Calculated properties

Ba₂TaNbO₆ [Fm3̄m, no. 225]
functional: DFT-PBEsol
formation energy from the elements: -2.96 eV/atom

NbMn4P2 [P42/mnm]
functional: hybrid DFT (HSE06)
DOS within ~0.4 eV of E_F: 0.590 states/eV per atom

Sc₂Ge₂O₇ [P2₁/c, no. 14]
functional: M05-2X
calculated bandgap: 9.53 eV

6H-SiC [P63mc]
functional: PBE0
calculated widest gap in the density of states around E_F: 3.649 eV
calculated energy of the lowest unoccupied state relative to the highest occupied state: 3.649 eV
experiment: band gap = 2.9 eV (6H)

Mg₃LaY₂Ag₃ [Amm2, no. 38]
functional: BEEF-vdW
DOS within ~0.4 eV of E_F: 0.906 states/eV per atom
mixing enthalpy with respect to P6̄2m MgLaAg and P6̄2m MgYAg: 6.001 meV per atom

K₂Pb₂O₃ [I2₁3, no. 199], point defect Sn_Pb, substitution level 1/8
functional: hybrid DFT (HSE06)
remark: doubtful: it includes the strain energy of another functional's geometry
ΔE_sub: -0.70 eV

Rb₂CuAuCl₂Br₄ [I4/mmm, no. 139]
functional: DFT (r2SCAN)
hole effective mass m_h* harmonically averaged over directions: 0.260 m0

Hf₅Nb₃CN₇ [Pm, no. 6], neutral point defect V_Nb (site 2 of 3), 32-atom supercell, elemental reference states
functional: hybrid DFT (HSE06)
remark: doubtful: it includes the strain energy of another functional's geometry
defect formation enthalpy ΔH_f: 1.85 eV

Cd₃Hg₂S₂Te₃ [Cm, no. 8]
functional: Stillinger-Weber (force field)
lowest optical-branch frequency at the BZ center (negative for an imaginary mode): 42.36 cm-1

Co2PtNi4 [Imm2], (010) surface, 3.5 Å film
functional: DFT-PBEsol
γ_surf: 2.60 J/m2

AcLaS₄, thin film exposing the (010) face, slab thickness of about 8 Å, indexed in the ordered cell, Ac atoms nearest the surface replaced with Lu
functional: hybrid DFT (HSE06)
electron affinity (EA): 3.11 eV

NbVO₅ [Pnma, no. 62], point defect P_O (site 4 of 4), substitution level 1/20
functional: hybrid DFT (HSE06)
lattice constant a: 11.89 angstrom
b-axis lattice constant: 5.560 angstrom
unit cell dimension c: 6.966 angstrom
average nearest-neighbor distance at the doped site: 2.259 angstrom
relative change in volume per atom: 0.916 %

Pt₃In₂ [P6₃/mmc, no. 194], point defect Bi_In (site 3 of 3), substitution level 1/16
functional: BLYP
DOS within ~0.4 eV of E_F: 0.253 states/eV per atom

AuGa(112̄0) [P6₃/mmc, no. 194], 3.8-Å-thick slab
functional: DFT-PBEsol
DOS within ~0.2 eV of E_F: 0.482 states/eV per atom

CsZnInP₂ [C2/m, no. 12]
functional: PET-OMat-S (machine-learned potential)
formation energy from the elements: -0.34 eV/atom

Pd₂Cu₂Sn [C2/m, no. 12]
functional: DFT-PBEsol
DOS within ~0.4 eV of E_F: 0.376 states/eV per atom

Pb₇Sn₂ [P3̄1m, no. 162]
functional: DFT (r2SCAN)
formation energy from the elements: 0.04 eV/atom

Nb₃W₄Mo₄, thin film exposing the (100) face, around 14 Å in thickness, indices relative to the ordered structure's axes
functional: DFT (r2SCAN)
electron work function: 4.33 eV

Ta₃ReSe₈ [Imm2, no. 44]
functional: r2SCAN+rVV10
formation energy from the elements: -0.82 eV/atom

rhombohedral BaBiO₃, point defect Cu_Bi (site 2 of 2), substitution level 1/6
functional: DFT (r2SCAN)
lattice constant a: 6.046 angstrom
unit cell dimension c: 14.83 angstrom
average nearest-neighbor distance at the 6-coordinate dopant site: 2.083 angstrom
relative change in volume per atom: -5.582 %

HfTiS₂Se₂ [C2/m, no. 12], neutral point defect V_S, supercell of 36 atoms
functional: HSE06+D3(BJ)
remark: doubtful: the run may have ended in a false, metastable or unconverged electronic or spin state
calculated widest gap in the density of states around E_F: 0.804 eV
calculated energy of the lowest unoccupied state relative to the highest occupied state: 0.000 eV

CsAgPbF6 [P312], neutral Li interstitial, 27-atom cell
functional: SOGGA
remark: doubtful: a missing or small moment may come from starting with too little spin, or none
total magnetization of the cell: 0.000 μ_B
largest on-site spin moment: 0.000 μ_B

SnZnSSe [R3m], sheet, 1 layer
functional: rSCAN
remark: doubtful
electron effective mass m*: 0.59 m0

Pd₃CuZn₂ [P4/mmm, no. 123], neutral point defect V_Pd (next to 4 Cu, 6 Pd and 4 Zn), supercell of 24 atoms
functional: r2SCAN-L
DOS within ~0.4 eV of E_F: 0.299 states/eV per atom